Formula & Space group & Case & Functional & Remark & DOS at E$_{F}$ [states/(eV atom)] \\
\hline
cubic CoSi$_{2}$ (cobalt disilicide) & Fm$\bar{3}$m, No. 225 & C atoms dispersed at random in the lattice interstices, concentration of 2.9 per 100 lattice sites, starting from the MLIP-selected site & LDA on PBEsol geometries & the interstitials may not be on their most stable site; not fully relaxed & 0.26 \\